We ran DFT (PBEsol) on Cu2OS [P-6m2] (under an applied pressure of 10 GPa) and found that its volume per atom is 11.0 Å3/atom.

We ran DFT (PBEsol) on Zr2Ta3N5 [R-3m] (at 20 GPa) and found that its volume per atom is 10.3 Å3/atom.